Task: estimate the rev-vdW-DF2 result for CHCHC(O)CHCHCCH adsorbed on Mo(110).
Answer: adsorbate net charge from Bader charge analysis -2.80 e, work function change upon adsorption at one adsorbate per 1.12 nm² -0.60 eV and maximum harmonic vibrational wavenumber of the adsorbate 3068 cm-1

Q: What does rev-vdW-DF2 give for NH₂* on O-precovered Ru(0001), 5.9 O nm⁻² (1.02 nm² cell)?
A: The adsorbate net charge from Bader charge analysis is -0.29 e, the adsorption-induced work function change is -0.38 eV and the maximum harmonic vibrational wavenumber of the adsorbate is 3418 cm-1.

Q: What does r²SCAN+rVV10 give for TaCl₅ on p(2×2)-O/Ir(111), 0.25 ML O in fcc hollows (coverage 0.98 per nm², intact) (remark: at best metastable, as a reacted form is lower in r2SCAN+rVV10; a bond of the surface opens)?
A: The Q_Bader(adsorbate), net is 0.09 e and the work function change upon adsorption is 0.64 eV.

Q: What does r²SCAN+rVV10 give for C2H4 adsorbed on bare α-quartz SiO2(0001), closed by siloxane bridges (coverage 0.70 per nm², intact)?
A: The Q_Bader(adsorbate), net is 0.01 e and the adsorption-induced change in vacuum level, ΔE_vac is -0.01 eV.

Task: estimate the rev-vdW-DF2 result for the Pt(CH₃)/Pt(111) adsorption system.
Answer: adsorbate net charge from Bader charge analysis 0.05 e, work function change upon adsorption at one adsorbate per 1.29 nm² -0.47 eV and maximum harmonic vibrational wavenumber of the adsorbate 3013 cm-1

Q: What does r²SCAN+rVV10 give for CO on clean monoclinic ZrO₂(-111) (coverage 0.75 per nm², intact)?
A: The Q_Bader(adsorbate), net is 0.00 e and the adsorption-induced change in vacuum level, ΔE_vac is -0.16 eV.

Task: estimate the rev-vdW-DF2 result for the NH₃ adsorbate on the Rh(111) slab with a pre-existing adlayer of 1.3 Cp rings/nm² (1.57 nm² cell).
Answer: adsorbate net charge from Bader charge analysis 0.16 e, adsorption-induced work function change -0.45 eV and maximum harmonic vibrational wavenumber of the adsorbate 3436 cm-1

Task: estimate the r²SCAN+rVV10 result for the CHF₃/amorphous InGaZnO₄ adsorption system with a bare substrate (coverage 0.86 per nm², intact) (remark: one small patch, and a learned potential made the glass).
Answer: Q_Bader(adsorbate), net -0.02 e and adsorption-induced change in vacuum level, ΔE_vac -0.13 eV

Q: What does rev-vdW-DF2 give for ScCp adsorbed on Al/Sc-terminated Al3Sc(111) precovered with 13.8 Al per nm² (1.16 nm² cell)?
A: The adsorbate net charge from Bader charge analysis is 0.83 e, the adsorption-induced work function change is -0.39 eV and the maximum harmonic vibrational wavenumber of the adsorbate is 3143 cm-1.